First-principles data

* gas-phase dissociation InMe2(acac)⁺ → InMe(acac) + CH3⁺, acac: acetylacetonato: ωB97M-V//ωB97X-D3(BJ) (remark: not checked against measurements) D(0 K) 4.71 eV
* Al on Si's site in a stack of amorphous SiO2 between TiN(001) electrodes with 1.7 more O per nm², 2.1 Å from the electrode's outer plane at interface 1, at a site bonded to 1 N + 3 O, 8.6×10¹³ per cm²: r²SCAN (remark: one site in one model; only its sign was checked against measurements) electron barrier shift (positive for an increase in effective work function) 0.30 eV
* surface reaction CH2NH2* → CH2NH* + H* on the Si-terminated PtSi(011) surface (axes b < a < c): harmonic transition-state theory on r²SCAN+rVV10//rev-vdW-DF2 (remark: the same calculation in rev-vdW-DF2 missed its lab check on barriers) 200 °C forward rate constant, log10(k/s⁻¹) 4.2, 300 °C forward rate constant, log10(k/s⁻¹) 5.7, 400 °C forward rate constant, log10(k/s⁻¹) 6.7, log10 of the backward rate constant in site⁻¹ s⁻¹ at 300 °C and unit coverages -0.8
* non-crystalline In–Ga–Zn oxide with [In]:[Ga]:[Zn] = 1:3:6, O atom (bonded to 2 Ga and 1 Zn; to 3 Ga and 1 Zn without the defect; 2.08 Å from the defect) at an O vacancy (charge 0; the missing O was bonded to 2 Ga and 1 Zn; nearest metals Ga at 1.3 Å, Ga at 1.7 Å, Zn at 2.3 Å, Ga at 3.1 Å and Zn at 3.1 Å): HSE06 on r²SCAN geometries (remark: such values missed their lab check; a learned potential made the glass; the sign means little, as η is near 1) C_Q (e²qQ/h) of ¹⁷O 2.98 MHz
* Ti2TlC in P63/mmc, #194, r2SCAN structure: LAK Fermi velocity averaged over the Fermi surface 5.51 ×10⁵ m/s
* YB4 in P4/mbm, r2SCAN structure: r²SCAN+SOC Fermi velocity averaged over the Fermi surface 6.99 ×10⁵ m/s
* wurtzite GaN with 33.3% Gd on the cation sublattice, (0001) film at +1% biaxial strain, one quasi-random Ga32Gd16N48 cell: GGA-PBEsol (remark: not checked against measurements) static dielectric constant in the c-plane, strain-clamped 12.77, ε∥(0) for E ∥ c at fixed strain 16.65
* the gas-phase oxidative addition RhCl(CO) + HI → RhHClI(CO): r²SCAN-D4//ωB97X-D3(BJ) (remark: the same calculation in ωB97M-V missed its lab check on activation energies) activation enthalpy at 298 K relative to the separated reactants on the singlet surface -57.3 kJ mol⁻¹
* wurtzite AlN, Si substitutional on N, charge +1, spin 1, about Cs symmetry, nucleus: Al with 3 N at 1.84 to 1.87 Å and 1 Si at 2.31 Å, 2.31 Å from the atom with the most spin, mean of 2 alike: r²SCAN on HSE06 geometries (remark: the isotropic part lacks core polarization) a_iso(²⁷Al) 32.9 MHz, axial part b of the aluminum-27 hyperfine interaction (A∥ = A_iso + 2b) 8.25 MHz
* amorphous Si3N4 with 4.3 NH2 and 4.3 NH per nm², reaction hexyne → C6H10* (in which the surface's Si-N bond parts; hexyne = 3-hexyne), 1.16 nm² cell: HSE06-D3(BJ)//r²SCAN+rVV10 (remark: r2SCAN+rVV10 missed its lab check on barriers; its edge-sharing tetrahedra may be unusually reactive; one patch of a glass that a learned potential made; the adsorbed and transition states count from slightly different forms of the surface; the reference surface relaxed to a lower form; the slab has a lower form; the surface rearranged as it relaxed) activation barrier from the adsorbed state 2.08 eV
* amorphous SiO2 on amorphous InGaZnO4, Si atom (bonded to 4 O at 1.57 to 1.70 Å; 0.1 Å into the amorphous InGaZnO4 from the interface) in a stack: r²SCAN ΔSCF on HSE06 geometries (remark: atoms' shifts narrowly missed their lab check; one small model of the interface; the frozen core made Si's shifts 12% too large in test molecules; includes this model's interface dipole) silicon 2p binding energy minus its average over the interior of the amorphous SiO2 layer -0.76 eV
* O vacancy with added 2 F near the interface of HfO2/SiO2 on Si0.75Ge0.25(001) strained to Si, 0.1 Å into the amorphous SiO2 from interface 1, the upper (001) face of Si0.75Ge0.25 against SiO2: HSE06 (remark: one site in one model; not checked against measurements) binding energy (positive if bound) relative to 2 separate atoms of interstitial F 6.5 Å into the Si0.75Ge0.25 (Fermi level at the VBM of Si0.75Ge0.25) 3.21 eV, binding energy (positive if bound) relative to 2 separate atoms of interstitial F 6.5 Å into the Si0.75Ge0.25 (Fermi level at mid-gap of Si0.75Ge0.25) 4.12 eV, binding energy (positive if bound) relative to 2 separate atoms of interstitial F 6.5 Å into the Si0.75Ge0.25 (Fermi level at the CBM of Si0.75Ge0.25) 3.91 eV
* the Si adatom on Rh/Si-terminated B20 RhSi(100), ideal cut, lowest-energy termination: r²SCAN (remark: this method missed its lab check on pure metals' adatoms) energy barrier to surface migration in the faster of two mutually perpendicular directions 0.49 eV, activation energy of diffusion, formation plus migration (along the faster of two perpendicular surface axes, stoichiometric crystal at 300 °C) 1.68 eV, activation energy for migration along the slower of two orthogonal surface axes 0.65 eV, activation energy of diffusion, formation plus migration (along the slower of two perpendicular surface axes, stoichiometric crystal at 300 °C) 1.84 eV, migration barrier counted from the lowest metastable state on its path (along the slower of two perpendicular surface axes) 0.49 eV
* gaseous TiFCl2, name: dichlorofluorotitanium: ωB97M-V//ωB97X-D3(BJ) weight of Ti-centered 3d orbitals in the vertical-ionization hole orbital 77 %, weight of Ti-centered 4s orbitals in the vertical-ionization hole orbital 12 %, weight of Cl-centered 3p orbitals in the vertical-ionization hole orbital 4 %, share of the vertical-ionization hole orbital not accounted for by the isolated atoms' occupied shells 6 %, RMS radius of the orbital vacated by vertical ionization 1.1 angstrom
* P4mm BaTiO3(001) ferroelectric capacitor with SrO-terminated SrRuO3(001) top and bottom electrodes in short circuit, 17 cation planes thick, ending in TiO2, cubic perovskite SrRuO3 strained to fit the film, abrupt single-domain model, with Zr in place of all the outermost cations at its top interface, polarized toward the top interface: r²SCAN+rVV10 (remark: not checked against measurements) change in electron barrier height at the top interface relative to the stoichiometric interface 0.29 eV
* S substituting for Sc at the coincidence interface of Al3Sc(111) with Si-terminated 3C-SiC(111), substituting on the most open Sc site, one solute atom per 1.16 nm², matched at 4:13 surface cells, rotated by 13.9°, SiC strained by 4.1% and 4.1%: r²SCAN (remark: not checked against measurements; an idealized interface, with no sites tried inside the SiC; the solute relaxes over 1 Å off that site) segregation energy relative to a substitutional site in bulk Al3Sc (negative = favorable segregation) -1.94 eV
* gaseous Rh(HCOO)(CO)2: ωB97X-D3(BJ) electric dipole magnitude 0.24 D
* *CH3CHCH2 → *CH2CHCH2 + *H over Ru(0001): optB88-vdW//rev-vdW-DF2 (remark: the same calculation in rev-vdW-DF2 missed its lab check) reaction barrier measured from the adsorbed reactant 0.40 eV, transition-state energy relative to the gas-phase reactant -0.92 eV
* otherwise H-covered Ge0.875Sn0.125(001)-2×1, strained to the lattice of Ge (−1.9%), reaction Cl* + H* → HCl(g) (recombinative desorption) at neighbouring atoms of two dimers in one row (Ge-Cl and Ge-H), 2.56 nm² cell: HSE06-D3(BJ)//r²SCAN+rVV10 (remark: r2SCAN+rVV10 missed its lab check on barriers; one random arrangement of the alloy; the saddle may be that of another motion) activation energy Ea 2.00 eV, energy barrier of the reverse surface reaction, from adsorbed products 0.03 eV, energetic span δE, max(Ej − Ei) with state j after state i, desorption included 2.16 eV
* gas-phase reaction BH2(SMe) → BH + MeSH: r²SCAN-D4//PBE0-D3(BJ) (remark: not checked against measurements; the program warned about an electronic state) reaction enthalpy at 298 K 479.6 kJ mol⁻¹
* the gas-phase dissociation HfCp2Me2 → HfCpMe2 + Cp: PBE0-D3(BJ)//ωB97X-D3(BJ) (remark: not checked against measurements) 0 K bond dissociation energy 4.36 eV
* methylated amorphous SiO2 (a model of SiOCH), with 2.8 Si-CH3 and 1.4 OH per nm², carrying the product of O-H* + Ru(EtCp)2 → O-Ru(EtCp)* + EtCpH, reaction Ru(EtCp)* + H2 → RuH(EtCp)* + H* (with that H on an atom that held the fragment), 1.45 nm² cell, gas at 10 Pa: transition-state theory on optB88-vdW//r²SCAN+rVV10 (remark: not checked against measurements; one patch of a glass that a learned potential made; the precursor's own reaction is doubtful; the slab may have a lower form) activation energy for reaction out of the adsorbed state from the Arrhenius equation at 250 °C 0.96 eV, decadic logarithm of the rate coefficient in s⁻¹ for reaction out of the adsorbed state at 250 °C 3.9, log10 of the gross forward rate per site in s⁻¹ at 250 °C, not corrected for the reverse reaction -3.4
* amorphous GaZnO_x (Ga/Zn = 1/1), Zn atom (bonded to 4 O; 3.22 Å from the defect) at an O vacancy (charge 0; the missing O was bonded to 3 Ga; nearest metals Ga at 1.5 Å, Ga at 1.7 Å, Ga at 2.7 Å, Zn at 3.1 Å and Zn at 3.2 Å): r²SCAN (remark: not checked against measurements; a learned potential made the glass; with the core hole its sign may differ) initial-state ΔBE(Zn 1s) vs. the Zn mean in the defect-free film 0.25 eV, Zn 1s binding energy shift without final-state effects, relative to the same atom in the absence of the defect -0.13 eV
* Ti5Si3 in P63/mcm, #193, vacancy-assisted Sn migration, on Ti's site, paired with a vacancy of Ti: optB86b-vdW on r²SCAN geometries (remark: not checked against measurements; an upper bound; activation energies built on it missed their lab check) migration energy along [001] 2.50 eV, upper-bound activation energy for migration in three dimensions 3.51 eV, highest transition-state energy among the impurity hops, referenced to the ground-state impurity–vacancy complex 0.78 eV